Simulation summary

At the HSE06 level, orthorhombic Tl2TaNbO6 (space group Imma, No. 74) shows a formation energy of -2.23 eV per atom.

At the HSE06 level, Ca2H2O (space group P-3m1) shows a formation energy of -1.51 eV per atom.